Calculated properties

At the r²SCAN+rVV10 level, C2H6 on hydroxylated wurtzite ZnO(0001) (5.6 bridging OH/nm²) (molecularly adsorbed at 0.92 per nm²) (remark: the slab has an unscreened polarization field) shows a net Bader charge on the adsorbate of -0.03 e and a vacuum level shift on adsorption of 0.01 eV. According to rev-vdW-DF2, CH2OH adsorbed on the Mo(321) surface precovered with 7.2 × 10^14 Cl atoms/cm² (slab cell with a surface area of 1.11 nm²) has a net Bader charge on the adsorbate of -0.32 e, a work function change on adsorption of -0.30 eV and a highest harmonic wavenumber of the adsorbate of 3527 cm-1. According to r²SCAN+rVV10, acetic acid adsorbed on α-cristobalite SiO2(101) with 4.9 Cl per nm² (molecularly adsorbed at 0.61 per nm²) has a net Bader charge on the adsorbate of -0.01 e and a vacuum level shift on adsorption of -0.23 eV. According to rev-vdW-DF2, CH3CH(CH3)OH adsorbed on a Rh(111) slab already carrying 2.5 Me-amd per nm² (1.57 nm² cell, Me-amd: N,N'-dimethylacetamidinate) has a net Bader charge on the adsorbate of -0.08 e, a work function change on adsorption of 0.18 eV and a highest harmonic wavenumber of the adsorbate of 3297 cm-1. According to rev-vdW-DF2, AlH3(N(CH3)3) adsorbed on Al-terminated Al3Ta(110) precovered with 8.6 CH3O per nm² (1.4 nm² cell) (remark: an adsorbed state may be short-lived; it may split as it lands; the layer has a lower arrangement that the search missed) has a net Bader charge on the adsorbate of 0.02 e, a work function change on adsorption of -0.53 eV and a highest harmonic wavenumber of the adsorbate of 3056 cm-1. At the r²SCAN+rVV10 level, CpZr(NMe2)3/Cu(100) (clean surface) (molecularly adsorbed at 0.99 per nm²) shows a net Bader charge on the adsorbate of -0.07 e and a work function change on adsorption of -1.69 eV. At the rev-vdW-DF2 level, cyclic CH2CH2CH2CH2CH adsorbed on the Ir(100) surface shows a net Bader charge on the adsorbate of 0.04 e, a work function change on adsorption (one adsorbate per 1.19 nm²) of -0.89 eV and a highest harmonic wavenumber of the adsorbate of 3005 cm-1. At the rev-vdW-DF2 level, the HCl adsorbate on the CoSi(100) slab with mixed Co–Si termination and a pre-existing H adlayer of 15.4 atoms/nm² (slab cell with a surface area of 1.17 nm²) shows a net Bader charge on the adsorbate of -0.08 e, a work function change on adsorption of 0.40 eV and a highest harmonic wavenumber of the adsorbate of 2384 cm-1. According to rev-vdW-DF2, ring adsorbate cyclo[CH(SiCl2)CHCHCHCH] on MoSi2(110), tetragonal, Mo/Si-terminated has a net Bader charge on the adsorbate of -1.78 e, a work function change on adsorption (one adsorbate per 1.25 nm²) of 0.19 eV and a highest harmonic wavenumber of the adsorbate of 3091 cm-1. According to r²SCAN+rVV10, CoCp(CO)2 adsorbed on 4H-SiC(0001), with one H on each top Si atom (coverage 1.02 per nm², intact) has a net Bader charge on the adsorbate of -0.01 e and a vacuum level shift on adsorption of -0.40 eV. According to r²SCAN+rVV10, ZrCp(NMe2)3 adsorbed on fluorinated bixbyite In2O3(111), with 3.4 bridging F per nm² (molecularly adsorbed at 0.56 per nm²) (remark: a bond of the surface opens) has a net Bader charge on the adsorbate of 0.33 e and a vacuum level shift on adsorption of -1.09 eV. According to rev-vdW-DF2, MoF6* on Mo3Si(110) (Si-terminated) with 14.8 H per nm² pre-adsorbed (slab cell with a surface area of 1.35 nm²) has a net Bader charge on the adsorbate of -1.34 e, a work function change on adsorption of 0.61 eV and a highest harmonic wavenumber of the adsorbate of 675 cm-1. At the rev-vdW-DF2 level, Ru(acac)3 adsorbed on Ru(0001) precovered with 23.9 B per nm² (1.59 nm² cell, acac: acetylacetonate) (remark: the search may have missed a lower arrangement of the layer) shows a net Bader charge on the adsorbate of -0.61 e, a work function change on adsorption of -1.35 eV and a highest harmonic wavenumber of the adsorbate of 3120 cm-1. According to rev-vdW-DF2, SiH3CH3 on Ni/Si-terminated NiSi(111) with 8.6 preadsorbed CO per nm² (slab cell with a surface area of 1.16 nm²) (remark: the surface itself rearranges) has a net Bader charge on the adsorbate of 0.03 e, a work function change on adsorption of -0.31 eV and a highest harmonic wavenumber of the adsorbate of 3032 cm-1. At the rev-vdW-DF2 level, HCl* on NbSi2(10-12) (Si-terminated) with 13.7 O per nm² pre-adsorbed (slab cell with a surface area of 1.53 nm²) (remark: the surface itself rearranges; the layer rearranges into a lower form than its reference; an adsorbed state may be short-lived; only a state on top of the layer, and a chemisorbed one may have been missed; may include a further rebuilding of the surface) shows a net Bader charge on the adsorbate of -0.01 e, a work function change on adsorption of 0.19 eV and a highest harmonic wavenumber of the adsorbate of 2712 cm-1. At the rev-vdW-DF2 level, adsorbed CH3CH2CH2 on Al/Ru-terminated RuAl(110) shows a net Bader charge on the adsorbate of -0.35 e, a work function change on adsorption (one adsorbate per 1.01 nm²) of -0.71 eV and a highest harmonic wavenumber of the adsorbate of 3018 cm-1. According to rev-vdW-DF2, SiFI2 adsorbed on Si-terminated HfSi(210) (axes b < c < a) has a net Bader charge on the adsorbate of -0.72 e, a work function change on adsorption (one adsorbate per 1.07 nm²) of 0.43 eV and a highest harmonic wavenumber of the adsorbate of 795 cm-1. According to rev-vdW-DF2, CHCHCCHCHC/Pt(111) has a net Bader charge on the adsorbate of -0.21 e, a work function change on adsorption (one adsorbate per 1.29 nm²) of -0.88 eV and a highest harmonic wavenumber of the adsorbate of 3050 cm-1. At the r²SCAN+rVV10 level, Zr(NEtMe)4 adsorbed on bare TiN(111), ending in Ti (molecularly adsorbed at 0.68 per nm²) (remark: the slab's magnetism is unchecked; the slab's magnetism is probably much exaggerated; at best metastable, as a reacted form is lower in r2SCAN+rVV10) shows a net Bader charge on the adsorbate of -1.15 e, a work function change on adsorption of -1.57 eV and a magnitude of the adsorbate's Hirshfeld spin moment of 0.68 μB. According to rev-vdW-DF2, adsorbed H2 on the Al-terminated γ-phase TiAl(110) slab with a preadsorbed H coverage of 8.8 nm⁻² (slab cell with a surface area of 1.37 nm²) has a net Bader charge on the adsorbate of -0.01 e, a work function change on adsorption of 0.30 eV and a highest harmonic wavenumber of the adsorbate of 4268 cm-1. According to rev-vdW-DF2, SiH3Cl(ads) on TaSi2(10-12) with Si termination and a precoverage of 11.8 Si/nm² (slab cell with a surface area of 1.53 nm²) has a net Bader charge on the adsorbate of -0.06 e, a work function change on adsorption of 0.04 eV and a highest harmonic wavenumber of the adsorbate of 2193 cm-1. According to rev-vdW-DF2, atomic Cl adsorbed on Si-terminated NiSi2(111) precovered with 13.0 Si per nm² (1.15 nm² cell) has a net Bader charge on the adsorbate of -0.74 e, a work function change on adsorption of 0.17 eV and a highest harmonic wavenumber of the adsorbate of 319 cm-1. At the rev-vdW-DF2 level, CNH adsorbed on the Al/Cu-terminated (101) surface of θ-CuAl2 shows a net Bader charge on the adsorbate of -2.53 e, a work function change on adsorption (one adsorbate per 1.41 nm²) of -0.23 eV and a highest harmonic wavenumber of the adsorbate of 3381 cm-1. At the rev-vdW-DF2 level, SiH2I2 adsorbed on Ni-terminated δ-Ni2Si(100) (axes b < a < c) precovered with 2.9 CH2CHCH2 per nm² (slab cell with a surface area of 1.05 nm²) (remark: the layer rearranges into a higher form than its reference, and a lower one may exist; it may split as it lands) shows a net Bader charge on the adsorbate of -0.10 e, a work function change on adsorption of 0.24 eV and a highest harmonic wavenumber of the adsorbate of 1632 cm-1.